Simulation summary

SnCs₂Br₂I₄ [Imm2] by PBE (remark: without LO-TO splitting) => highest-frequency Γ mode without LO–TO splitting 176 cm-1
TaWSe₃Te [P3m1], Sb_{W}, 1 of 4 replaced by optB88-vdW => electronic density of states near the Fermi level (within about 0.4 eV) 0.589 states/eV per atom
ZrTiSiGe [P21/m] by PBEsol => volume per atom 16.4 Å3/atom
BiGaInAg₉ [P3], neutral v_{Ag} (next to 8 Ag, 1 Bi, 1 Ga and 2 In), pure-element reservoirs, 36-atom supercell by r2SCAN+D4 (remark: doubtful: it includes the strain energy of another functional's geometry) => defect formation enthalpy ΔH_f 0.71 eV
HgZn3S4 [P-4m2], neutral S-on-Hg antisite, under +1.2% of biaxial strain in the (001) plane (on the ordered crystal's own axes), 32-atom cell, from the pure elements by PBEsol => defect formation enthalpy ΔH_f 2.17 eV
FeMnSe₂ [P4̄m2], sheet, 4 monolayers by rev-vdW-DF2 => net magnetization 0.66 μB/atom
Al₂YSc₃N₆ [Cm], C_{N} (site 6 of 6), 8.33% C substitution by r2SCAN => lattice parameter along the a axis 11.86 Å, lattice parameter b 3.499 Å, c lattice constant 7.849 Å, ⟨d_NN⟩ (dopant site, 5-fold coordination) 2.321 Å, ΔV_atom/V_atom 1.631 %
HgCdSeTe [R3m], neutral Te-on-Se antisite, 28-atom cell by PBE0 => calculated largest energy gap near the Fermi level 0.922 eV, calculated HOMO-LUMO energy gap ΔE_HL 0.922 eV
GaInSe₂ [R3m] by PET-MAD-S 1.6+D3(BJ) (machine-learned potential) => C44 10.17 GPa
MoCrO₆ [Pmc2₁] by PBEsol (remark: doubtful) => hole effective mass (harmonic mean over directions) 3.295 m_0
Si3Ge [C2] by Tersoff (force field) => volume per atom 19.2 Å3/atom
antimony(III) telluride, neutral Te_{Sb} in a sheet, supercell size: 35 atoms by WC => electron work function 4.28 eV
Ag2P2TeS5 [Cm] by PET-OMat-S (machine-learned potential) => enthalpy of formation -0.13 eV/atom
Ta2WMo2 [I4mm] by PET-OMAD-S (machine-learned potential) => bulk modulus K 232 GPa
(0 1 0) AlIn₂PAs₂ surface [Imm2], 18.7 Å thick film by SCAN => calculated direct band gap 1.192 eV
CoMnP [Pnma] by r2SCAN => electronic density of states near the Fermi level (within about 0.4 eV) 0.332 states/eV per atom, spin polarisation in the vicinity of the Fermi level -28.00 %, largest atomic spin magnetic moment 3.088 μB
ZnCd3O4 [Pm-3m] by SevenNet-l3i5 (machine-learned potential) => enthalpy of formation -1.02 eV/atom
InAl2P3 [Cmc21] by rev-vdW-DF2 => calculated direct band gap 1.879 eV
GeSi3O8 [Cmmm] by r2SCAN => calculated largest energy gap near the Fermi level 4.208 eV, calculated HOMO-LUMO energy gap ΔE_HL 4.208 eV
NbWSe4 [C2/m], sheet, 1 layer by r2SCAN+D3(BJ) => ⟨d_NN⟩ 2.545 Å, thickness t measured between outermost atomic centres 3.394 Å, lattice parameter along the a axis 3.390 Å, lattice parameter b 5.868 Å
Bi₂SeS₂ [Pm] by PBEsol+D3(BJ) => electron effective mass m* 0.18 m_0
3C-SiC [F-43m], Sb substituting for Si, 1 in 27 by PW91 (remark: doubtful) => total spin moment per cell 0.109 μB, largest atomic spin magnetic moment 0.004 μB
CoVSi [F4̄3m], neutral vanadium-on-Co antisite, pure-element reservoirs, 24-atom supercell by PBE => defect formation enthalpy ΔH_f 4.14 eV
R8 germanium by PBE => lattice parameter along the a axis 10.01 Å, c lattice constant 5.971 Å, density 5.581 g/cm3, ⟨d_NN⟩ 2.511 Å, shortest distance between non-H atoms 2.506 Å; vs observed: Ge (diamond cubic, Fd-3m): density = 5.323 g/cm³ (293 K)